First-principles data

At the r²SCAN+rVV10 level, a gain peak (mostly the wag of CH2 bonded to C and Zn) in the infrared difference spectrum (after less before, reacting groups only, field normal to the surface, 20 cm-1 line width) of the step O-H* + ZnEt2 → O-ZnEt* + C2H6 on hydroxylated m-HfO$_2$(-111) (2.3 terminal OH and 2.3 μ-OH per nm²) (1.3 nm² cell) (remark: such values missed their lab check in r2SCAN+rVV10; the product may have lower forms) shows a harmonic wavenumber of 1180 cm-1.

At the PBEsol on rescaled r²SCAN geometries (VASP) level, Si substituting for P at the (110) antiphase boundary in Ga1 P1 (F-43m) (after sliding sideways from the ideal structure, charge -1, relative to its site in the bulk) (remark: not checked against measurements; the reference site may not be converged) shows a site energy (1.0 Å from the fault's middle, beside 1 P and 3 Ga) of -0.464 eV and a site energy (2.9 Å from the fault's middle, beside 4 Ga) of 0.071 eV.

According to optB88-vdW//rev-vdW-DF2, the reaction Ni(Me-amd)2* → Ni(CH3NC(CH3)NCH2)(Me-amd)* + H* on Al/Ni-terminated NiAl(110) (Me-amd: N,N'-dimethylacetamidinate) (remark: this method puts whole depositions too far uphill) has a reaction energy (each species adsorbed separately) of 0.48 eV.

According to transition-state theory on r²SCAN+rVV10, the reaction Ru(dmbd)(CO)3 → Ru(dmbd)(CO)2* + CO* (Ru(dmbd)(CO)3 = tricarbonyl(2,3-dimethylbutadiene)ruthenium) at a full inhibitor layer of pyridine (bound by pyridine → C5H4N* + ½ H2; 4.5 per nm²), less one molecule per cell, on clean (100) surface of TiN (1.78 nm² cell, gas at 10 Pa) (remark: not checked against measurements; with estimated vibrations) has a log10 of the reverse rate constant in s⁻¹ (250 °C) of 5.0.

At the r²SCAN+rVV10 level, the band of the bend of SiH bonded to three C (24 modes per cell) on 4H-SiC(0001), with one H on each top Si atom (1.0 nm² cell) shows a harmonic wavenumber of the band's lowest mode of 768 cm-1 and a harmonic wavenumber of the band's highest mode of 827 cm-1.

According to PBE0-D3(BJ) on r²SCAN+rVV10 geometries, one N2 molecule in phosphosilicate glass with one P to eight Si (modelled as Si32P4O74) (at one cell's lowest site, centred 2.99 Å from the nearest atom of the undisturbed glass, closest contact N to O 2.92 Å) (remark: not checked against measurements; the glass is a bond-switching model) has a solution energy (from the free gas, negative if bound) of -0.19 eV.

According to ωB97M-V//ωB97X-D3(BJ), the gas-phase dissociation dmp⁻ → (CH3)2NCH2CHCH2 + H⁻ (parent molecule: 3-dimethylaminopropyl radical) (remark: not checked against measurements) has a dissociation energy at 0 K of 0.67 eV.

At the optB88-vdW on rev-vdW-DF2 geometries level, an ordered monolayer of the sulfonic acid C8H18O3S (R-SO3H → RSO3* + H*, R = octyl, H* on a surface anion) on clean TiO$_2$ anatase (101) (5.17 molecules per nm², 2 per cell) (remark: not checked against measurements) shows a reaction energy per molecule (from the uncoated surface and the gas, negative if favourable) of -2.45 eV.

At the harmonic transition-state theory on rev-vdW-DF2 level, the conversion of adsorbed CH$_2$CCH and adsorbed oxygen into adsorbed CH$_2$CC and adsorbed OH on Mo(111) (remark: this method missed its lab check on barriers) shows a log10 of the forward rate constant in s⁻¹ (200 °C, per site at unit coverages) of -0.5, a log10 of the forward rate constant in s⁻¹ (300 °C, per site at unit coverages) of 1.9, a log10 of the forward rate constant in s⁻¹ (400 °C, per site at unit coverages) of 3.6 and a log10 of the backward rate constant in s⁻¹ (300 °C, per site at unit coverages) of 4.0.

According to transition-state theory on ωB97M-V//r²SCAN+rVV10, the reaction MoO2Br* + H2 → MoHO2* + HBr on N-MoO$_2$Br* on amorphous Si$_3$N$_4$ (4.3 NH$_2$ nm⁻², 4.3 NH nm⁻²) formed from MoO$_2$Br$_2$ and N-H* by HBr elimination (1.16 nm² cell, gas at 10 Pa) (remark: not checked against measurements; its edge-sharing tetrahedra may be unusually reactive; one patch of a glass that a learned potential made; the adsorbed by-product has given its proton to another atom; the precursor's own reaction is doubtful; the slab has a lower form) has a log10 of the net rate per site in s⁻¹, ignoring competing reactions (150 °C) of -11.9, a log10 of the net rate per site in s⁻¹, ignoring competing reactions (250 °C) of -9.2, a log10 of the net rate per site in s⁻¹, ignoring competing reactions (350 °C) of -7.4 and a log10 of the net rate per site in s⁻¹, ignoring competing reactions (450 °C) of -6.1.

According to DFT-r2SCAN, B4 Co2 Mo1 (Immm) (r2SCAN structure, axes a < b < c) has a mean Fermi velocity of 4.65 ×10⁵ m/s.

According to r²SCAN + T-matrix and Boltzmann transport, the Fe interstitial (Fe$_\text{i}$) in diamond (C) (neutral, 2 unpaired electrons) (remark: this method missed its lab check; leaves out scattering by the defect's spin or reorientation) has a threshold defect concentration (lowering the lattice thermal conductivity at 300 K by 10%) of 8.8e+17 cm⁻³ and a threshold defect concentration (lowering the lattice thermal conductivity at 300 K by 50%) of 1.1e+19 cm⁻³.

At the ωB97M-V//ωB97X-D3(BJ) level, the gas-phase dissociation InF3(py) → InF2(py) + F (py: pyridine) (remark: not checked against measurements) shows a bond dissociation energy at 0 K of 4.83 eV.

According to transition-state theory on r²SCAN+rVV10, bis(tert-butylimido)bis(dimethylamido)molybdenum adsorbed on a full inhibitor layer of ethanol (bound by EtOH + OH* → C2H5O* + H2O; 5.4 per nm²), less one molecule per cell, on a-Al$_2$O$_3$ (7.2 OH/nm²) (1.11 nm² cell) (remark: not checked against measurements; crowded by its periodic images; one patch of a glass that a learned potential made; the slab has a lower form; with estimated vibrations) has a Arrhenius activation energy of molecular desorption (250 °C) of 0.90 eV, a log10 of the prefactor of molecular desorption in s⁻¹ (250 °C) of 19.7, a log10 of the rate constant of molecular desorption in s⁻¹ (150 °C) of 9.0, a log10 of the rate constant of molecular desorption in s⁻¹ (250 °C) of 11.1 and a log10 of the rate constant of molecular desorption in s⁻¹ (350 °C) of 12.5.

According to r²SCAN with semicore states, an In atom (bonded to 6 O at 2.18 to 2.38 Å) in indium zinc oxide (amorphous, 1 In per 2 Zn) (defect-free, quenched sample 1) (remark: such values missed their lab check, which had only other elements; a learned potential made the glass) has a quadrupole coupling C_Q of ¹¹⁵In of 98 MHz.

According to DFT (LDA), polar orthorhombic (Pca21) Hf$_{0.5}$Zr$_{0.5}$O$_2$ with Nd on 12.5% of the cation sites and compensating vacancies on 3.12% of the O sites (stress-free, one quasi-random Hf14Zr14Nd4O62 cell) (remark: not checked against measurements) has a mean optical permittivity of 5.19.